DFT results

amorphous ternary oxide containing indium and zinc in a mole ratio of 2 to 1, In atom (bonded to 5 O and 1 H; to 6 O without the defect; 2.28 Å from the defect) at an O vacancy holding two H (charge 0; as two H on metals; the missing O was bonded to 4 In; nearest metals In at 1.7 Å, In at 2.4 Å, In at 2.4 Å, In at 2.8 Å and Zn at 3.7 Å) by r²SCAN (remark: such values missed their lab check, which had only other elements; a learned potential made the glass; includes a lasting rearrangement of the glass) -> ¹¹⁵In quadrupolar coupling constant C_Q 258 MHz, η_Q 0.85
In2O3 in the amorphous phase, In atom (neighbours O at 1.99, 2.08, 2.11, 2.23 and 2.36 Å; nearest metal In at 3.24 Å; 2.27 Å from the defect) at an O vacancy (charge +2; the missing O was bonded to 3 In; nearest metals In at 2.3 Å, In at 2.3 Å, In at 2.6 Å, In at 3.0 Å and In at 3.5 Å) by HSE06 on r2SCAN geometries (remark: such values missed their lab check, which had only other elements; a learned potential made the glass; includes a lasting rearrangement of the glass) -> ¹¹⁵In quadrupolar coupling constant C_Q -405 MHz, η_Q 0.57
amorphous In-Ga-Zn-O (In:Ga:Zn = 3:1:1), In atom (bonded to 6 O at 2.06 to 2.32 Å), defect-free quenched configuration #6 by LAK on r2SCAN geometries (remark: such values missed their lab check, which had only other elements; a learned potential made the glass) -> ¹¹⁵In quadrupolar coupling constant C_Q -304 MHz
amorphous ternary oxide containing indium and gallium in a mole ratio of 1 to 1, In atom (bonded to 5 O; 3.53 Å from the defect) at two interstitial H from a split H2 (charge 0; as one H on metal and a hydroxyl; the metals nearest to either H are In at 1.8 Å, Ga at 2.3 Å, In at 2.7 Å, In at 2.7 Å and In at 2.8 Å) by r²SCAN (remark: such values missed their lab check, which had only other elements; a learned potential made the glass) -> ¹¹⁵In quadrupolar coupling constant C_Q -179 MHz, η_Q 0.79